DFT results

non-crystalline In–Ga–Zn oxide with [In]:[Ga]:[Zn] = 1:1:4, In atom (bonded to 5 O; 3.93 Å from the defect) at an O vacancy with one H 4.2 Å away (charge -1; as H on metal; the missing O was bonded to 1 In and 3 Zn; the metals nearest to the vacant site are Ga at 1.5 Å, In at 1.8 Å, Zn at 2.5 Å, Zn at 2.6 Å and Zn at 3.3 Å)
functional: r²SCAN
remark: not checked against measurements; a learned potential made the glass; metals trap two of the electrons, and in HSE06 such forms are almost never as stable as charge +1; without the cell's charged background, about 0.2 eV higher per unit of positive charge; with the core hole its sign may differ
ΔEB(In 1s, initial state) with respect to the pristine-film In average: -0.11 eV
initial-state ΔBE(In 1s) vs. the same atom without the defect: -0.18 eV

cubic diamond (C), Pt_C, charge -2, spin 1, about C3v symmetry, nucleus: C with 4 C at 1.54 to 1.57 Å, 2.91 Å from the atom with the most spin, mean of 6 alike
functional: HSE06
remark: the ground state is unsure
A_iso(¹³C): 8.77 MHz
axial component b of the carbon-13 hyperfine tensor (A∥ = a + 2b): 0.58 MHz
net spin within the atom's Voronoi cell: 0.014 electrons
s contribution to the site's PAW-sphere spin magnetisation: 0.002 electrons
site-projected net spin of p character (PAW sphere): 0.005 electrons

Zr(CH3C(CH2)CH3)Cl3* -> ZrCl3* + CH3C(CH2)CH3* on D023-ZrAl3(110), Al terminated
functional: harmonic transition-state theory on r²SCAN+rVV10//rev-vdW-DF2
remark: the same calculation in rev-vdW-DF2 missed its lab check on barriers
log10(k1/s⁻¹), forward step, T = 200 °C: -0.4
log10(k1/s⁻¹), forward step, T = 300 °C: 2.1
log10(k1/s⁻¹), forward step, T = 400 °C: 3.8
log10 of the reverse rate coefficient in s⁻¹ per surface site at 300 °C, for unit coverages of the reacting species: 6.8

HfN (Fm-3m), Pd migration by the vacancy mechanism, on Hf's site, paired with a vacancy of Hf
functional: PBEsol on r²SCAN geometries
remark: not checked against measurements; activation energies built on it missed their lab check
Em (3D): 3.13 eV
highest saddle-point energy for solute jumps, relative to the most stable solute–vacancy pair: 0.33 eV

Au (Fm-3m), freestanding 5-nm-thick (111)-oriented thin film, thickness of 21 atomic planes
functional: RPBE on rescaled r²SCAN geometries
g(EF), electronic density of states per atom at the Fermi level: 0.298 states/(eV atom)

the reaction TiI4(g) + 4/3 (CH3)2NNH2(g) → TiN(s) + 4/3 CH3NCH2(g) + 1/6 N2(g) + 4 HI(g)
functional: r²SCAN+rVV10//rev-vdW-DF2
remark: this method missed its lab check, putting depositions too far uphill
ZPE-uncorrected reaction energy (electronic energies only): 1.68 eV
ΔG at 200 °C with each gas at 1 bar: -1.01 eV
ΔG at 300 °C with each gas at 1 bar: -1.44 eV
ΔG at 400 °C with each gas at 1 bar: -1.87 eV

O-vacancy defect near the interface of an amorphous La2O3 film on amorphous SiO2, 1.8 Å into a-La2O3 from interface 1, 4 La neighbors (EF = E_VBM of a-La2O3, μ set by O2 molecules)
functional: HISS
remark: one site in one model; the defect moves or rebonds away from this site; not converged with the cell's size; a lower structure may be missing; not checked against measurements
formation energy for a defect charge of +2: -3.09 eV

monoclinic HfO2(010) sandwiched between TiN(001) electrodes with an excess of 7.5 O atoms/nm², added Ti atom (bonded to 6 O at 1.92 to 2.05 Å; 2.9 Å into the monoclinic HfO2(010) from the electrode's outer plane) at Ti on Hf's site (2.9 Å into the monoclinic HfO2(010) from the electrode's outer plane) in a stack
functional: r²SCAN ΔSCF
remark: atoms' shifts narrowly missed their lab check; one small model of the interface; a final state screened by an electron from the metal, up to 1 eV under the poorly screened one
Ti 2p3/2 BE (vs. EF, calibrated to one measured line): 456.97 eV
Ti 2p core-electron binding energy (CEBE) minus its mean inside the electrode without the defect: 1.83 eV

AlN(10-10) surface with every topmost Al capped by one NH2 and every topmost N by one H, C atom (bonded to 3 H and Ga; C-Ga 2.00 Å; one of 2 alike) of intact adsorbed GaMe3, surface concentration Γ = 1.08 nm⁻²
functional: r²SCAN ΔSCF on r²SCAN+rVV10 geometries
remark: not checked against measurements
C 1s core-electron binding energy shift (ΔCEBE) from C attached to 3 H and one Ga in gaseous Me3Ga: -2.11 eV
initial-state contribution to the C 1s core-level shift relative to C bonded to 3 H and Ga in gaseous GaMe3: -0.89 eV
final-state part of the C 1s binding-energy shift vs. C bonded to 3 H and Ga in gas-phase TMGa: -1.22 eV

4H-SiC/SiO2 heterostructure formed on the polar faces, Si atom (bonded to 3 C at 1.86 to 1.97 Å; 1.9 Å from the defect's centre; 6.4 Å into the 4H-SiC from the interface at the C face (000-1) of 4H-SiC) at a C vacancy (charge 0; 6.4 Å into the 4H-SiC from the interface at the Si face (0001) of 4H-SiC) in a stack
functional: PBEsol ΔSCF on HSE06 geometries
remark: atoms' shifts narrowly missed their lab check; one small model of the interface; the frozen core made Si's shifts 12% too large in test molecules
EB(Si 2p) − ⟨EB⟩(Si 2p inside defect-free 4H-SiC): -0.40 eV
Si 2p ΔBE (initial-state part, ref. mean BE inside 4H-SiC without the defect): 0.10 eV
final-state shift ΔE_final(Si 2p) vs. the mean line inside defect-free 4H-SiC: -0.50 eV

Ta dissolved interstitially in amorphous silicon nitride SiN:H with 20% H, charge state +4, averaged over the lowest-energy site in each cell
functional: r²SCAN
remark: this method missed its lab check; the glass is a bond-switching model; the guest binds to a flaw of the glass in some cells
minimum interatomic distance to Ta: 1.91 Å

amorphous In-Zn oxide (In:Zn = 1:3), O atom (bonded to 3 In and 1 Zn; 3.62 Å from the defect) at an O vacancy (charge 0; the missing O was bonded to 3 In and 1 Zn; nearest metals In at 1.8 Å, In at 2.0 Å, Zn at 2.5 Å, In at 2.7 Å and In at 3.5 Å)
functional: HSE06 on r²SCAN geometries
remark: such values missed their lab check; a learned potential made the glass; it may ionize in a larger cell
¹⁷O C_Q: -1.86 MHz